formula; space group; method; volume [Å³ per atom]
Ag4 Ga5 Zn1; C2/m, #12; DFT-r2SCAN; 17.7
O5 Sr2 Ti2; Pbam, #55; r2SCAN+U; 13.2
Ba1 S1 Se2 V1; Amm2, #38; DFT-r2SCAN; 24.5
HfCu2Zn; Fm-3m; DFT-r2SCAN; 14.3